Calculated properties

crystal, space group, functional, enthalpy of formation [eV per atom]
Mn3U2Si5, "P4/mnc, no. 128", r2SCAN, -0.44
PuIn2AuO8, "C2/m, no. 12", r²SCAN+U, -1.64